{"compound": "ZrTiSi2", "space_group": "Pmn21", "system": "-4.5% biaxial strain in the (001) plane", "method": "PW91", "D(E) averaged from about 0.2 eV below to about 0.2 eV above EF [states/eV per atom]": 0.336}
{"compound": "fluorite-type CoSi2", "system": "-1.5% biaxial strain in the (110) plane", "method": "DFT-PBEsol", "D(E) averaged from about 0.2 eV below to about 0.2 eV above EF [states/eV per atom]": 0.335, "average electron speed at the Fermi level [10⁵ m/s]": 7.515, "E_strained − E_unstrained [meV/atom]": 6.414, "mean in-plane stress σ∥ (positive = tensile) [GPa]": -5.542}
{"compound": "lithium iron nickel oxide (Li2FeNiO4)", "space_group": "I-4m2, tetragonal", "system": "+1.6% biaxial strain in the (110) plane, other dimensions held", "method": "vdW-DF-cx", "D(E) averaged from about 0.2 eV below to about 0.2 eV above EF [states/eV per atom]": 0.570, "near-EF spin polarization [%]": -43.19, "maximum spin magnetic moment on a single atom [μB]": 2.930}
{"compound": "iron cobalt boride (Fe3CoB4)", "space_group": "Pm, monoclinic", "system": "+2% uniaxial strain along [001], other dimensions held", "method": "DFT-r2SCAN", "D(E) averaged from about 0.2 eV below to about 0.2 eV above EF [states/eV per atom]": 0.574, "near-EF spin polarization [%]": -25.90, "maximum spin magnetic moment on a single atom [μB]": 2.148, "E_strained − E_unstrained [meV/atom]": 3.701, "σ_uniaxial (tensile > 0) [GPa]": 7.464}
{"compound": "molybdenum rhenium sulfide (MoReS4)", "system": "2D form", "method": "DFT-PBE", "D(E) averaged from about 0.2 eV below to about 0.2 eV above EF [states/eV per atom]": 0.561}
{"compound": "sodium antimonide (NaSb)", "space_group": "P4/mmm, tetragonal", "method": "DFT-PBEsol", "remark": "doubtful", "D(E) averaged from about 0.2 eV below to about 0.2 eV above EF [states/eV per atom]": 0.336}
{"compound": "tantalum molybdenum carbide (TaMoC2)", "space_group": "R-3m, rhombohedral", "method": "revPBE", "D(E) averaged from about 0.2 eV below to about 0.2 eV above EF [states/eV per atom]": 0.454, "average electron speed at the Fermi level [10⁵ m/s]": 5.595}
{"compound": "molybdenum zirconium sulfide (MoZrS4)", "space_group": "Cmmm, orthorhombic", "system": "at 2 GPa", "method": "PW91", "D(E) averaged from about 0.2 eV below to about 0.2 eV above EF [states/eV per atom]": 0.757}
{"compound": "Nb-Co-Mo compound NbCo2Mo", "space_group": "P4mm, tetragonal", "method": "DFT-PBEsol", "D(E) averaged from about 0.2 eV below to about 0.2 eV above EF [states/eV per atom]": 1.109, "average electron speed at the Fermi level [10⁵ m/s]": 2.931, "direction-averaged ωp [eV]": 5.406, "bare in-plane plasma frequency ωp,ab [eV]": 5.806, "ħω_p,c [eV]": 4.501, "directionally averaged resistivity–mean free path product [10⁻¹⁶ Ω m²]": 6.590}
{"compound": "RuNi3Ge2Si2", "space_group": "Pm, monoclinic", "method": "revTPSS", "D(E) averaged from about 0.2 eV below to about 0.2 eV above EF [states/eV per atom]": 0.236}
{"compound": "TaN", "space_group": "P-62m", "method": "DFT-r2SCAN", "D(E) averaged from about 0.2 eV below to about 0.2 eV above EF [states/eV per atom]": 0.087}
{"compound": "PdPtAsI", "space_group": "P3m1, trigonal", "method": "DFT-r2SCAN", "D(E) averaged from about 0.2 eV below to about 0.2 eV above EF [states/eV per atom]": 0.607, "average electron speed at the Fermi level [10⁵ m/s]": 3.474}
{"compound": "titanium iridium platinum boride (Ti2Ir3Pt3B2)", "space_group": "P4mm, tetragonal", "system": "at 6 GPa", "method": "DFT-PBE", "D(E) averaged from about 0.2 eV below to about 0.2 eV above EF [states/eV per atom]": 0.501}
{"compound": "ZnSiN2", "space_group": "P-6m2", "method": "DFT-PBE", "D(E) averaged from about 0.2 eV below to about 0.2 eV above EF [states/eV per atom]": 0.406, "average electron speed at the Fermi level [10⁵ m/s]": 3.427}
{"compound": "Hf-Ru-Ni compound Hf2RuNi", "space_group": "P4/mmm, tetragonal", "method": "rSCAN", "D(E) averaged from about 0.2 eV below to about 0.2 eV above EF [states/eV per atom]": 0.653, "average electron speed at the Fermi level [10⁵ m/s]": 4.299}
{"compound": "SbBN2", "space_group": "Pmma", "method": "r2SCAN+rVV10", "D(E) averaged from about 0.2 eV below to about 0.2 eV above EF [states/eV per atom]": 0.437}
{"compound": "tistarite (Ti2O3)", "method": "vdW-DF-cx", "D(E) averaged from about 0.2 eV below to about 0.2 eV above EF [states/eV per atom]": 0.550}
{"compound": "ThCr2Si2-type BaPd2As2", "method": "DFT-PBE", "D(E) averaged from about 0.2 eV below to about 0.2 eV above EF [states/eV per atom]": 0.461}
{"compound": "Ag2PbSiO4", "space_group": "P-3m1", "system": "at 4 GPa", "method": "revPBE", "D(E) averaged from about 0.2 eV below to about 0.2 eV above EF [states/eV per atom]": 0.227}
{"compound": "niobium zirconium oxide (NbZrO4)", "space_group": "P4/mmm, tetragonal", "method": "DFT-PBE", "D(E) averaged from about 0.2 eV below to about 0.2 eV above EF [states/eV per atom]": 0.717}
{"compound": "Mo2GaC MAX phase", "space_group": "P63/mmc", "system": "-2.4% biaxial strain in the (11-20) plane", "method": "DFT-PBEsol", "D(E) averaged from about 0.2 eV below to about 0.2 eV above EF [states/eV per atom]": 0.548, "E_strained − E_unstrained [meV/atom]": 17.87, "mean in-plane stress σ∥ (positive = tensile) [GPa]": -9.082}
{"compound": "hafnium tantalum tungsten carbide (HfTa2W2C5)", "space_group": "Imm2, orthorhombic", "system": "+2.4% uniaxial strain along [010], other dimensions held", "method": "DFT-PBEsol", "D(E) averaged from about 0.2 eV below to about 0.2 eV above EF [states/eV per atom]": 0.409, "E_strained − E_unstrained [meV/atom]": 12.50, "σ_uniaxial (tensile > 0) [GPa]": 14.91}
{"compound": "tantalum vanadium nitride (TaVN)", "space_group": "P3m1, trigonal", "system": "on the lattice of TaNbN", "method": "DFT-r2SCAN", "D(E) averaged from about 0.2 eV below to about 0.2 eV above EF [states/eV per atom]": 0.531, "average electron speed at the Fermi level [10⁵ m/s]": 4.226}
{"compound": "titanium molybdenum nitride (TiMoN2)", "space_group": "P-3m1, trigonal", "system": "at 15 GPa", "method": "DFT-PBE", "D(E) averaged from about 0.2 eV below to about 0.2 eV above EF [states/eV per atom]": 0.264}
{"compound": "strontium nickel germanide (SrNi2Ge2)", "space_group": "I4/mmm, tetragonal", "method": "DFT-PBE", "D(E) averaged from about 0.2 eV below to about 0.2 eV above EF [states/eV per atom]": 0.644}
{"compound": "rock-salt HfC", "space_group": "Fm-3m", "system": "-3% biaxial strain in the (001) plane", "method": "DFT-r2SCAN", "D(E) averaged from about 0.2 eV below to about 0.2 eV above EF [states/eV per atom]": 0.122}
{"compound": "B2NAs", "space_group": "R3m", "method": "SCAN", "D(E) averaged from about 0.2 eV below to about 0.2 eV above EF [states/eV per atom]": 0.024}
{"compound": "Y-Pt-Sn compound YPtSn", "space_group": "F-43m, cubic", "method": "DFT-r2SCAN", "D(E) averaged from about 0.2 eV below to about 0.2 eV above EF [states/eV per atom]": 0.962, "average electron speed at the Fermi level [10⁵ m/s]": 3.359}
{"compound": "Ni-Fe compound NiFe", "space_group": "P4mm, tetragonal", "system": "-0.5% biaxial strain in the (001) plane", "method": "DFT-PBE", "D(E) averaged from about 0.2 eV below to about 0.2 eV above EF [states/eV per atom]": 0.744, "near-EF spin polarization [%]": -45.01, "maximum spin magnetic moment on a single atom [μB]": 2.642, "E_strained − E_unstrained [meV/atom]": 0.500, "mean in-plane stress σ∥ (positive = tensile) [GPa]": -1.195, "measured": "unstrained Fe0.5Ni0.5 (alloy, Fm-3m): ordered moment = 2.6 μB (for Fe, neutron diffraction and magnetometry)"}
{"compound": "hexagonal NiS", "method": "DFT (LDA)", "D(E) averaged from about 0.2 eV below to about 0.2 eV above EF [states/eV per atom]": 0.599}
{"compound": "SnReS3Se", "space_group": "P3m1, trigonal", "method": "SCAN", "D(E) averaged from about 0.2 eV below to about 0.2 eV above EF [states/eV per atom]": 0.403}
{"compound": "Li2SrGa2", "space_group": "I4/mmm", "method": "DFT-PBE", "D(E) averaged from about 0.2 eV below to about 0.2 eV above EF [states/eV per atom]": 0.310}